With DD-PBE0, we obtain for O-vacancy defect in an a-In-Al-O film composition of In:Al = 2:1 (atomic) (10 sites able to capture electrons sampled, EF − E_CBM = 0) (remark: a learned potential made the glass; not checked against measurements) a fraction of sites with thermodynamically stable charge state 0 of 70 % and a fraction of sites with thermodynamically stable charge state +2 of 30 %.